{"formula": "Hf2FePdSb2", "sg": "I-42d", "xc": "r²SCAN", "highest polar LO phonon frequency [cm⁻¹]": 291}
{"formula": "β-gallia", "sg": "C2/m", "xc": "r²SCAN", "highest polar LO phonon frequency [cm⁻¹]": 791}